| crystal | symmetry | system | method | remark | enthalpy of formation [eV/atom] | measured |
|---|---|---|---|---|---|---|
| ScPtPd2 | P4/mmm | - | SevenNet-0 (machine-learned potential) | - | -1.0 | - |
| C2N2O3 | Pnma | - | LDA | doubtful: it includes the strain energy of another functional's geometry | 0.3 | - |
| FeCo3Al4 | P4/mmm | - | WC | doubtful: it includes the strain energy of another functional's geometry | -0.6 | - |
| Si4CSn3 | R3m | - | LDA | doubtful: it includes the strain energy of another functional's geometry | 0.6 | - |
| FeCoRuGe | P3m1 | P3m1 chemical order, 33% hetero-pairs | HSE06 | doubtful: it includes the strain energy of another functional's geometry | -0.4 | - |
| Nb2VReS8 | Imm2 | - | LDA | doubtful: it includes the strain energy of another functional's geometry | -1.1 | - |
| ZrAgPb | I4/mmm | - | OFR2 | doubtful: it includes the strain energy of another functional's geometry | -0.1 | - |
| CdSO4 | C2/c | - | PBEsol | - | -1.4 | CdSO4 (Pmn21): formation enthalpy = -926.17 kJ/mol (298 K) |
| BaLuTe2H | P4/mmm | - | PBEsol | - | -1.2 | - |
| Ta3Sb4 | I4/mmm | - | MACE-MPA-0 (machine-learned potential) | - | 0.0 | - |
| Hf2BAs | Cmcm | - | LDA | doubtful: it includes the strain energy of another functional's geometry | -0.8 | - |
| Sr2GeO4 | Ama2 | - | PBEsol | - | -2.6 | - |
| Ba2Zn2Sn | C2/c | - | r2SCAN | - | -0.4 | - |
| C6H12S2 | P-1 | - | r2SCAN | doubtful: it includes the strain energy of another functional's geometry | -0.2 | - |
| Sc2STe2 | R-3m | - | optB88-vdW | doubtful: it includes the strain energy of another functional's geometry | -1.6 | - |
| Gd2Cu2In | P4/mbm | - | r2SCAN | - | -0.4 | - |
| SrCF | C2/m | - | WC | - | -2.1 | - |
| BaSrLaFeO6 | F-43m | - | HSE06 | not the ground state; doubtful: it includes the strain energy of another functional's geometry | -2.4 | - |
| La4InGaN2 | P-6m2 | - | r2SCAN | - | -0.9 | - |
| YSc2Te3 | P-3m1 | - | r2SCAN | - | -1.4 | - |
| La3Ag2NiSn3 | P-62m | - | MACE-MPA-0 (machine-learned potential) | - | -0.6 | - |
| CdGeCl6 | R-3 | - | r2SCAN | - | -1.0 | - |
| NiAu3InBi | P3m1 | - | r2SCAN | - | 0.1 | - |
| Ga2Bi2Se5 | P-3m1 | - | LDA | doubtful: it includes the strain energy of another functional's geometry | -0.3 | - |
| RhCo3C | Pm-3m | - | PBEsol | - | 0.2 | - |
| InNi5 | P-62m | - | SevenNet-0 (machine-learned potential) | - | 0.0 | - |
| BaZrN2 | R-3m | - | WC | doubtful: it includes the strain energy of another functional's geometry | -1.3 | - |
| WPt7 | Fm-3m | - | rVV10 | - | -0.1 | - |
| CaAuLi3 | I4mm | - | LAK | doubtful: it includes the strain energy of another functional's geometry | -0.3 | - |
| YCuO3 | Pm-3m | - | SevenNet-0 (machine-learned potential) | - | -1.8 | - |
| SrTiO3 | R-3c | - | r2SCAN | - | -3.5 | SrTiO3 (Pm-3m): formation enthalpy = -398.9 kcal/mol |
| Hf6CuTe2 | P-62m | - | PBEsol | - | -0.4 | - |